Compound  Case  Theory  Remark  Orders of magnitude in uptake-rate ratio, oxidized Mo over SiO2, at 250 °C  Orders of magnitude in uptake-rate ratio, oxidized Mo over SiO2, at 350 °C
amorphous MoO3 with 4.1 OH per nm² (a model of molybdenum's native oxide) versus amorphous SiO2 with 4.1 OH per nm²  initial uptake of dichlorobis(cyclopentadienyl)hafnium with no inhibitor, precursor at 10 Pa  transition-state theory on r2SCAN+rVV10 (no better than guessing on published processes)  this method missed its lab check on sticking probabilities; first steps on ideal surfaces, not a film's selectivity; one patch of a glass that a learned potential made; the reference surface relaxed to a lower form; the slab has a lower form; this approach missed its lab check on selectivity; uptake on SiO2 may be too low; uptake on oxidised Mo is rough  3.0  3.6